Simulation summary

gas-phase ion-pair formation e⁻ + ZrPhCl3 → ZrCl3⁻ + Ph⁺ + e⁻ by PBE0-D3(BJ)//ωB97X-D3(BJ) (remark: not checked against measurements; a ground state's spin is unsure) -> minimum energy thermochemically required for the reaction at 0 K 10.32 eV
the gas-phase reaction PH2I → PH + HI by ωB97M-V//PBE0-D3(BJ) (remark: not checked against measurements) -> enthalpy of reaction at 298 K 245.8 kJ mol⁻¹, ΔrG (298 K, 1 bar) 208 kJ mol⁻¹, ΔrG (500 K, 1 bar) 182 kJ mol⁻¹, ΔrG (700 K, 1 bar) 156 kJ mol⁻¹
amorphous In2O3, In atom (bonded to 5 O; 3.33 Å from the defect) at interstitial H (charge -1; as H on metal; nearest metals In at 1.8 Å, In at 1.9 Å, In at 3.2 Å, In at 3.3 Å and In at 3.4 Å) by DFT (r2SCAN) (remark: not checked against measurements; a learned potential made the glass; usually not the lowest form at this charge; includes a lasting rearrangement of the glass; without the cell's charged background, about 0.2 eV higher per unit of positive charge; with the core hole its sign may differ) -> In 1s BE shift (initial state only) vs. mean In BE of the defect-free film -0.05 eV, initial-state In 1s core-level binding energy shift relative to the same atom in the defect-free structure 0.15 eV
Si(110) slab with H atoms on the remaining surface sites, band of the Si-H stretch of SiH bonded to three Si (one mode per cell) at the reacting site after the step GeH4(g) → GeH3* + H* (at two bonded surface atoms (bare Si and bare Si)), slab model with a cell area of 1.3 nm² by r²SCAN+rVV10 (remark: the product may have lower forms) -> average length of the stretching bonds 1.495 Å, longitudinal interatomic force constant (Cartesian IFC) of the bond 15.8 eV/Å²
a-In–Ga–Zn–O with cation ratio In:Ga:Zn = 1:3:6, Zn atom (bonded to 3 O and 1 H; to 4 O without the defect; 1.93 Å from the defect) at an O vacancy holding one H (charge -1; as H on metal; the missing O was bonded to 2 In, 1 Ga and 1 Zn; nearest metals In at 2.0 Å, Zn at 2.0 Å, Ga at 2.5 Å, In at 2.6 Å and Zn at 3.1 Å) by HSE06 on r²SCAN geometries (remark: such values missed their lab check; a learned potential made the glass; the structure isn't a minimum in HSE06; metals trap two of the electrons, and in HSE06 such forms are almost never as stable as charge +1; includes a lasting rearrangement of the glass) -> ⁶⁷Zn quadrupolar coupling constant C_Q 42.6 MHz
gaseous SiMe3(NC4H8), name: trimethyl(pyrrolidino)silane by ωB97M-V//ωB97X-D3(BJ) -> ΔE_relax (cation, neutral geometry → cation geometry) -0.70 eV
amorphous InGaZnO4, Ga atom (bonded to 4 O; 3.64 Å from the defect) at an O vacancy (charge 0; the missing O was bonded to 1 In and 3 Ga; nearest metals Ga at 1.8 Å, Ga at 2.3 Å, Ga at 2.3 Å, In at 2.4 Å and Ga at 3.6 Å) by DFT (r2SCAN) (remark: not checked against measurements; a learned potential made the glass; it may ionize in a larger cell; with the core hole its sign may differ) -> Ga 1s BE shift (initial state only) vs. mean Ga BE of the defect-free film 0.12 eV, initial-state Ga 1s core-level binding energy shift relative to the same atom in the defect-free structure -0.05 eV
zinc blende AlN with Sc on 66.7% of the cation sites, stress-free, one quasi-random Sc32Al16N48 cell by HSE06 on r²SCAN+rVV10 geometries (remark: not checked against measurements) -> energy relative to the rock salt phase 310.3 meV per formula unit
rutile NbO2 (P42/mnm), r2SCAN structure by hybrid DFT (HSE06) (remark: the lattice has imaginary phonons at 295 K in one or more functionals) -> product of bulk resistivity and electron mean free path for current along a, with constant mean free path 31.6 ×10⁻¹⁶ Ω m², c-axis ρ₀λ figure of merit in the constant-mean-free-path approximation 6.89 ×10⁻¹⁶ Ω m², ρλ product (constant mean free path, from the direction-averaged conductivity) 14.4 ×10⁻¹⁶ Ω m²
bare Cu(111), reaction CH3O3S* + H2O → MeSO3H + OH* at a full inhibitor layer of methanesulfonic acid (bound by MeSO3H → CH3SO3* + ½ H2; 5.4 per nm²), 1.48 nm² cell, gas at 10 Pa by transition-state theory on rev-vdW-DF2//r²SCAN+rVV10 (remark: r2SCAN+rVV10 missed its lab check on layers' densities and losses; other bonds change too) -> log10 of the back-reaction rate constant in s⁻¹ at 250 °C 8.7, EA (Arrhenius) for volatile product desorption at 250 °C 0.82 eV, log10 k_des (k_des in s⁻¹) for the gaseous product at 250 °C 9.9, decadic logarithm of the reaction probability per incident molecule at 250 °C -6.6
a-Si:H with C_H = 10 at.% (simulation cell: H12Si108), one HF molecule, at one cell's bottleneck, in a ring of 10 Si atoms, centred 2.02 Å from the nearest atom of the undisturbed glass, closest contact H to Si 2.22 Å, at the transition state by r²SCAN+rVV10 (remark: a learned potential made the glass; bonds of the glass change; for the intact gas, which may also react with the glass; another electronic state may be lower; one of the path's saddles is unconfirmed, so the barrier may be too low) -> molecular Bader charge -0.18 e, internuclear distance of the molecule's bond 0.970 Å, maximum displacement d_max of any glass atom 1.02 Å, energy cost of deforming the glass 1.78 eV
initially bare AlN(10-10), after adsorbing 9.7 HF per nm², 0.93 nm² cell by rev-vdW-DF2//r²SCAN+rVV10 (remark: a rebuilt layer, which a real surface needn't reach) -> change in vacuum level on surface modification, aligned to the potential in the slab interior 1.00 eV
elementary step SiBr* → Br* + Si* on C54-TiSi2(111) with Si termination by rev-vdW-DF2 (remark: this method missed its lab check) -> energy barrier for the surface reaction from the adsorbed initial state 0.27 eV
amorphous indium-gallium oxide (1:2 In:Ga), O atom (bonded to 1 In and 3 Ga; to 3 Ga without the defect; 3.36 Å from the defect) at an O vacancy (charge 0; the missing O was bonded to 1 In and 3 Ga; nearest metals In at 1.8 Å, Ga at 1.9 Å, Ga at 2.3 Å, Ga at 2.3 Å and Ga at 3.2 Å) by DFT (r2SCAN) (remark: such values missed their lab check; a learned potential made the glass) -> C_Q(¹⁷O) 2.32 MHz, quadrupolar asymmetry parameter ηQ 0.21
polar o-phase (Pca21) HfO2 (011) film with 8 layers of metal ions and vacuum on both sides, polarization along c, HF adsorbed on both sides, 1 per side per 37 Å² surface cell by r²SCAN on r²SCAN+rVV10 geometries (remark: not checked against measurements; includes the effect of the field from its faces' net charge; it may have no barrier to the lower form; only metastable) -> slab energy in excess of the bulk crystal and free HF at 0 K, divided by the total area of both surfaces 0.761 J m⁻², E_form from bulk monoclinic P21/c and free molecular HF at 0 K 282.1 meV per cation
short-circuited Pt(001)/BaTiO3(001)/Pt(001) capacitor with a tetragonal P4mm film, 17 cation planes thick, ending in TiO2, at -3% biaxial strain, fcc Pt strained to fit the film, abrupt single-domain model, planes counted from the interface that the polarization points away from by r²SCAN+rVV10 (remark: not checked against measurements) -> average Bader charge of the cations in cation plane 1 2.21 e, average Bader charge of the cations in cation plane 2 1.57 e, average Bader charge of the cations in cation plane 3 2.27 e, average Bader charge of the cations in cation plane 4 1.56 e, average Bader charge of the cations in cation plane 5 2.27 e, average Bader charge of the cations in cation plane 6 1.56 e
V_O–H complex near the a-HfO2/a-SiO2 interface, 1.2 Å from interface 1 on the amorphous HfO2 side by HISS (remark: one site in one model; includes a wider rearrangement of the stack; its rebonding leaves an atom further out short of a bond; its depth differs with its charge; not checked against measurements) -> dissociation energy for release of a free H atom, EF = E_CBM of a-HfO2 3.85 eV
a free-standing (101) film of 10 cation layers cut from polar orthorhombic (Pca21) Hf0.5Zr0.5O2, polar axis c, Hf and Zr in alternate planes, bare by LDA on r²SCAN+rVV10 geometries (remark: not checked against measurements) -> bulk energy of the parent phase with respect to monoclinic P21/c bulk 43.3 meV per cation, vacuum level (VL) offset of the +P face with respect to the −P face -2.54 eV
fluorinated monoclinic ZrO2(-111), with 18.0 F per nm², etch step HCl(g) → Cl (on 1 Zr) + H (on 1 O) (HCl splitting its H-Cl bond, starting over Zr and O), lateral cell size: 1.33 nm² by r²SCAN+rVV10 (remark: the saddle covers only a later part of the step; the surface is metastable, as it has a lower form) -> chlorine–hydrogen separation in the transition state for the bond that breaks 1.59 Å, TS imag. freq. (lower limit) 531 cm^-1
PH3 adsorbate on Si-terminated RhSi(011) with the MnP structure (lattice axes b < a < c) by detailed balance with unit sticking on optB88-vdW//rev-vdW-DF2 (remark: the same calculation in rev-vdW-DF2 missed its lab check on binding energies) -> log10 k_des(200 °C) in s⁻¹ 5.5, log10 k_des(300 °C) in s⁻¹ 7.3, log10 k_des(400 °C) in s⁻¹ 8.6
unmodified (001) face of monoclinic-phase WO3, etch step HF(g) → F (on 1 W) + H (on 1 O) (HF splitting its H-F bond, starting over W and O), in-plane supercell area: 1.08 nm2 by r²SCAN+rVV10 (remark: not checked against measurements) -> reaction barrier with respect to the adsorbed reactant 0.61 eV, ETS relative to the separated reactants -0.24 eV, reverse activation energy 0.32 eV
the gas-phase protolysis MoO2F2 + HCl → MoO2ClF + HF by transition-state theory with Eckart tunneling on PW6B95-D3(BJ)//ωB97X-D3(BJ) (remark: the same calculation in ωB97M-V missed its lab check on rates) -> log₁₀ of the second-order rate constant (cm³ molecule⁻¹ s⁻¹) in the infinite-pressure limit at 100 °C -19.1, log₁₀ of the second-order rate constant (cm³ molecule⁻¹ s⁻¹) in the infinite-pressure limit at 200 °C -17.9, log₁₀ of the second-order rate constant (cm³ molecule⁻¹ s⁻¹) in the infinite-pressure limit at 300 °C -17.0, log₁₀ of the second-order rate constant (cm³ molecule⁻¹ s⁻¹) in the infinite-pressure limit at 400 °C -16.4
OH-covered Cu2O(100) (5.6 bridging OH per nm²), a model for native Cu oxide, reaction CoCp(CO)2 → C7H4CoO2* + H* (by C-H scission; CoCp(CO)2 = dicarbonyl(cyclopentadienyl)cobalt), 1.43 nm² periodic slab model by r²SCAN+rVV10 -> H–O separation at the saddle point for the bond that forms 1.36 Å, C–Cu separation at the saddle point for the bond that forms 1.95 Å, C–H separation at the saddle point for the bond that breaks 1.26 Å, minimum possible magnitude of the transition state's imaginary frequency 451 cm^-1, ΔE_ZPE of the transition state with respect to the isolated reactants -0.13 eV
gaseous RuMeCl3⁻, doublet, anion of: trichloro(methyl)ruthenium by ωB97X-D3(BJ) (remark: a ground state's spin is unsure) -> ruthenium–carbon distance 1.994 Å, shortest central atom–ligand distance d(Ru–Cl) 2.248 Å, max. central atom-ligand distance d(Ru-Cl) 2.309 Å, smallest carbon–ruthenium–chlorine angle 97 °, largest angle subtended at Ru by C and Cl 105 °, min ∠Cl-Ru-Cl 101 °